Calculations on a single Mo adatom on Cu(100) with 0.25 ML Ti substituted into the top layer with transition-state theory on RPBE (remark: not checked against measurements; the adatom is metastable, as it's lower once it enters or rearranges the surface; the added element's arrangement is assumed; the prefactor is assumed, and may be tenfold off) yield a kex per path, adatom ↔ surface atom (T = 25 °C) of 8.9e+10 s⁻¹ and a kex per path, adatom ↔ surface atom (T = 100 °C) of 2.6e+11 s⁻¹.